{"compound": "Nb2S5", "space_group": "Pmmn, No. 59", "system": "4 GPa", "method": "DFT-PBE", "remark": "doubtful: it includes the strain energy of another functional's geometry", "enthalpy relative to the I4/mmm structure [meV/atom]": -317.3}